Within DFT (PBEsol), substitutional O on the C site in Ti$_5$C$_2$N$_3$ (C2/m) (1 of 6 replaced) (remark: doubtful: it includes the strain energy of another functional's geometry) is found to have an energy of substitution of -3.77 eV.